Simulation summary

At the DD-PBE0 level, interstitial O in amorphous In2O3 (at a site where it rests at charge 0 as a peroxide ion, with O bonded to In at 2.13 Å, and O bonded to In at 2.11 Å, In at 2.17 Å, Fermi level at the conduction band minimum, against ½O2) (remark: a learned potential made the glass; not checked against measurements, and a related check on crystals missed; one site in one model; includes a lasting rearrangement of the glass) shows an E^f (q = -2) of -0.62 eV.
At the RPBE//rev-vdW-DF2 level, Ta(NH)Cl3_ad on N-term. ε-TaN(10-11) (remark: the same calculation in rev-vdW-DF2 missed its lab check; some starts fell apart, so it may be short-lived) shows an E_f (vs. Ta(s), HCl(g), NH3(g), H2(g)) of -5.70 eV.
According to rev-vdW-DF2, Al(CH3CH(CH2)CH3)Cp adsorbed on Al-terminated θ-CuAl2(001) (remark: this method missed its lab check; a bond is so stretched that an adsorbate may be little more than its pieces) has an E_form (ref. Al(s), CH4(g), H2(g)) of 7.39 eV.
At the rev-vdW-DF2 level, adsorbed CH3NHCCH2 on Co(0001) (remark: this method missed its lab check) shows a ΔE_f (vs. CH4(g), NH3(g), H2(g)) of 2.61 eV.
According to HSE06 (relaxed in HSE06), F on O's site in amorphous InGaZnO4 of low density (5.24 g/cm³) (at an O site originally bonded to Ga at 1.91 Å, Zn at 1.95 Å, In at 2.17 Å, Fermi level at the conduction band minimum, against ½F2 and ½O2) (remark: a learned potential made the glass; not checked against measurements; one site in one model) has an E^f (q = +1) of -0.42 eV and an E^f (q = -1) of -0.31 eV.
According to RPBE//rev-vdW-DF2, adsorbed CCHCHC(O)CHC on Mo(110) (remark: the same calculation in rev-vdW-DF2 missed its lab check) has a ΔE_f (vs. CH4(g), H2O(g), H2(g)) of 6.70 eV.
According to r2SCAN+rVV10//rev-vdW-DF2, adsorbed COOH on Pt(111) (remark: the same calculation in rev-vdW-DF2 missed its lab check) has a ΔE_f (vs. H2O(g), CH4(g), H2(g)) of 1.36 eV.
According to HSE06, the N dopant at the O site of amorphous In-Ga-O with cation ratio In:Ga = 2:1 (at an O site originally bonded to Ga at 1.85 Å, In at 2.17 Å, In at 2.18 Å, Ga at 2.23 Å, Fermi level at the conduction band minimum, against ½N2 and ½O2) (remark: a learned potential made the glass; not checked against measurements, and a related check on crystals missed; one site in one model) has an E^f (q = +1) of 5.19 eV and an E^f (q = -1) of 3.95 eV.
According to DD-PBE0, the F_O defect in a-In-Ga-Zn-O with a cation ratio of In:Ga:Zn = 1:4:1 (in place of an O atom that was bonded to Ga at 1.82 and 1.83 Å and Zn at 2.02 Å, Fermi level at the bottom of the conduction band, with 1/2 F2 and 1/2 O2 as references) (remark: a learned potential made the glass; not checked against measurements; one site in one model; the ion has left its site, so it's more like an interstitial near a neutral vacancy) has an E^f (q = -1) of 0.12 eV.
At the RPBE//rev-vdW-DF2 level, PF adsorbed on the (111) facet of CoSi2 with Si as the terminating layer (remark: the same calculation in rev-vdW-DF2 missed its lab check) shows a ΔE_f (vs. HF(g), PH3(g), H2(g)) of -0.54 eV.
According to HSE06, interstitial O in amorphous In-Ga-Zn oxide (In:Ga:Zn = 2:3:1) (at a site where it rests at charge 0 as a peroxide ion, with O bonded to Ga at 1.93 Å, Ga at 1.96 Å, and O bonded to Ga at 2.00 Å, Ga at 2.07 Å, Fermi level at the conduction band minimum, against ½O2) (remark: a learned potential made the glass; not checked against measurements, and a related check on crystals missed; one site in one model) has an E^f (q = 0) of 1.02 eV.
At the r2SCAN level, F on O's site in amorphous In-Ga-Zn oxide (In:Ga:Zn = 1:1:2) (at an O site originally bonded to Zn at 1.94 Å, Zn at 2.00 Å, In at 2.12 Å, Ga at 2.14 Å, Fermi level at the conduction band minimum, against ½F2 and ½O2) (remark: a learned potential made the glass; not checked against measurements; one site in one model; includes a lasting rearrangement of the glass) shows an E^f (q = +1) of -0.75 eV.
At the RPBE//rev-vdW-DF2 level, adsorbed BH on Ru(10-11) (remark: the same calculation in rev-vdW-DF2 missed its lab check) shows a formation energy w.r.t. BH3(g) + H2(g) of -2.09 eV.
According to optB88-vdW//rev-vdW-DF2, Ir(CH2CHCHCH2)Cp adsorbed on Ir(211) (remark: the same calculation in rev-vdW-DF2 missed its lab check) has a formation energy (against Ir(CH2CHCHCH2)Cp(g)) of -4.29 eV and an E_form (ref. Ir(s), CH4(g), H2(g)) of 7.11 eV.
At the rev-vdW-DF2 level, CH on O-precovered Rh(111) (11.9 O/nm²) (slab area 1.01 × 10⁻¹⁴ cm² per cell) (remark: this method missed its lab check on clean surfaces) shows a formation energy w.r.t. CH4(g) + H2(g) of 1.49 eV and an adsorption energy penalty vs. the clean surface (positive = weaker binding) of 0.90 eV.
At the DD-PBE0 level, interstitial Cl in amorphous In-Zn oxide (In:Zn = 1:2) (mean over sites, Fermi level at the conduction band minimum, against ½Cl2) (remark: a learned potential made the glass; not checked against measurements) shows an E^f (q = -1) of -0.88 eV.
At the RPBE//rev-vdW-DF2 level, Ti(CH3CH(CH3)O)(CH3C(CH3)O) adsorbed on Si/Ti-terminated Ti5Si3(0001) (remark: the same calculation in rev-vdW-DF2 missed its lab check; its magnetic state may differ from rev-vdW-DF2's; the program warned about an electronic state) shows an E_f (vs. Ti(s), CH4(g), H2O(g), H2(g)) of 2.77 eV.
At the rev-vdW-DF2 level, SiCl2CH3 adsorbed on Ru/Si-terminated CsCl-type RuSi(110) (remark: this method missed its lab check) shows a formation energy relative to CH4(g), SiH4(g), HCl(g) and H2(g) of -2.92 eV.
At the rev-vdW-DF2 level, atomic C adsorbed on Al/Ni-terminated NiAl(110) precovered with 4.3 CO per nm² (slab area 0.94 × 10⁻¹⁴ cm² per cell) (remark: this method missed its lab check on clean surfaces) shows a formation energy w.r.t. CH4(g) + H2(g) of 2.26 eV and an adsorption energy penalty vs. the clean surface (positive = weaker binding) of 0.25 eV.
According to HSE06, holes self-trapped as a peroxide in the +2 charge state in amorphous gallium zinc oxide (Ga:Zn atomic ratio 2:1) (on atoms at most a few Å from an O site at the VB maximum, starting bond distances to Ga/Zn/Zn = 1.86/1.88/2.00 Å, E_C − E_F = 0, ref. perfect film) (remark: a learned potential made the glass; not checked against measurements, and a related check on crystals missed; one site in one model; includes a lasting rearrangement of the glass) has an E^f (q = +2) of 4.72 eV.
According to r2SCAN+rVV10//rev-vdW-DF2, SiN adsorbed on the (110) facet of Al3Ta with Al as the terminating layer (remark: the same calculation in rev-vdW-DF2 missed its lab check) has a ΔE_f (vs. NH3(g), SiH4(g), H2(g)) of -0.30 eV.
According to RPBE//rev-vdW-DF2, SiClN(CH3)2 adsorption on Ni-terminated δ-Ni2Si(100), axes ordered b < a < c (remark: the same calculation in rev-vdW-DF2 missed its lab check) has a formation energy referenced to gas-phase CH4, NH3, SiH4, HCl and H2 of 0.56 eV.
At the HSE06 level, the Cl_O defect in a-In-Ga-Zn-O with a cation ratio of In:Ga:Zn = 5:1:6 (averaged over sites, Fermi level at E_C, chemical potentials from ½Cl2 and ½O2) (remark: a learned potential made the glass; not checked against measurements; the sites that gave a value needn't be typical; some sites trap no further electrons; some of its traps are shallow in r2SCAN, and may ionise in a larger cell) shows an E^f (q = -1) of 3.31 eV.
According to HISS, O vacancy in the vicinity of the a-In3GaZn2O8/a-Al2O3 interface (with the Fermi level at the a-In3GaZn2O8 VBM and O2 molecules as reference state, 1.4 Å into a-Al2O3 from interface 2, 3 aluminum neighbors) (remark: one site in one model; includes a wider rearrangement of the stack; not converged with the cell's size; not checked against measurements) has a defect formation energy E_f for q = +1 of 3.71 eV.